DFT results

Fe4Ir (I4/m), (110) surface, 13.7 Å film by HSE06 hybrid DFT -> work function Φ 3.70 eV
YZrN2 (yttrium zirconium nitride) (P4/mmm), (110) surface plane, 7.0 Å thick film by TM -> work function Φ 1.92 eV
NbFe2Te3 (niobium iron telluride) (P2_1/m), two-dimensional structure, 2 ML by DFT-LDA -> work function Φ 4.68 eV
(111) L12 Pt3Sn surface (Pm-3m), 11.6 Å thick film by mTASK -> work function Φ 4.91 eV
O2 Sb3 Sr6, (101)-oriented slab, roughly 15 angstroms thick, using the ordered phase's crystallographic axes, outermost oxygen atoms replaced by sulfur by HSE06 hybrid DFT -> work function Φ 3.63 eV
Mg4Rh2SnGe (P-6m2), (11-20) surface, 8.8 Å film by r2SCAN meta-GGA -> work function Φ 4.16 eV
(10-10) B1 Hf4 In2 N1 surface (P-3m1), 8.6 Å thick film by HISS -> work function Φ 3.88 eV
Ba4Sr2Ca3 intermetallic (C2/m), (010) surface plane, 9.3 Å thick film by DFT (PBEsol) -> work function Φ 2.49 eV
(11-20) As1 N1 V2 surface (P6_3/mmc), 6.1 Å thick film by HSE06 hybrid DFT -> work function Φ 4.52 eV
SrCa2Pd2 intermetallic (P4/mbm), (100) surface plane, 11.8 Å thick film by r2SCAN+SOC -> work function Φ 2.94 eV
Ti7Co6 intermetallic (R-3m), (10-11) surface plane, 8.3 Å thick film by DFT (PBEsol) -> work function Φ 3.89 eV
(110) full-Heusler ScPd2Sn surface, 6.9 Å thick film by optB88-vdW -> work function Φ 4.07 eV
Sc6Sn2O (scandium tin oxide), (0001)-oriented slab, roughly 10 angstroms thick, using the ordered phase's crystallographic axes, outermost scandium atoms replaced by yttrium by DFT (PBEsol) -> work function Φ 3.46 eV
Y2SbTe (P4/mmm), (110) surface, 12.2 Å film by HISS+SOC (remark: doubtful) -> work function Φ 3.08 eV
Mg5Au6Ga (Immm), (001) surface, 20.8 Å film by MVS -> work function Φ 4.11 eV
YMnFeSi2 (I-4m2), (100) surface, 3.8 Å film by HSE06 hybrid DFT (remark: doubtful) -> work function Φ 3.82 eV
(001) θ-CuGa2 surface, 5.8 Å thick film by v2-sregTM (remark: doubtful) -> work function Φ 4.53 eV
BaPdNiGa intermetallic (R3m), (11-20) surface plane, 8.6 Å thick film by DFT-LDA -> work function Φ 2.71 eV
MnFe2Ni2 intermetallic (R-3m), (0001) surface plane, 8.0 Å thick film by DFT (PBEsol) -> work function Φ 4.71 eV
MoPd12 intermetallic (Im-3), (001) surface plane, 7.3 Å thick film by r2SCAN meta-GGA -> work function Φ 4.92 eV
MgYPd intermetallic (Pnma), (001) surface plane, 4.3 Å thick film by HSE06 hybrid DFT (remark: doubtful) -> work function Φ 2.61 eV
RhCo3 intermetallic (Pm-3m), (311) surface plane, 6.5 Å thick film by BLYP -> work function Φ 4.34 eV
CoPd intermetallic, (10-10)-oriented slab, t_film ≈ 9 Å, surface ∥ parent {211}_cubic by r2SCAN meta-GGA -> work function Φ 4.68 eV
(010) Ge1 Si2 Ti2 V1 surface (Cmmm), 12.8 Å thick film by r2SCAN meta-GGA -> work function Φ 3.82 eV